Calculated properties

harmonic transition-state theory on r2SCAN+rVV10//rev-vdW-DF2 predicts that the reaction H2* → 2 H* on Mo(110) precovered with 2.9 (CH3)3CN per nm² (1.75 nm² cell) (remark: the same calculation in rev-vdW-DF2 missed its lab check on clean surfaces' barriers) has a lg(k<sub>rev</sub>/s⁻¹) at 300 °C, site-normalised, unit coverages of 2.4 and a common logarithm of the reaction probability per surface collision from the gas phase at 300 °C, layer blocking not included of 0.0.